| compound | space group | system | theory | calculated Eg [eV] |
|---|---|---|---|---|
| CdCu2SnTe4 | I-42m | - | HSE | 0.62 |
| Al6CuPt2Ti3 | Imm2 | under biaxial strain of +1% in the (010) plane | GGA-PBE | 0.00 |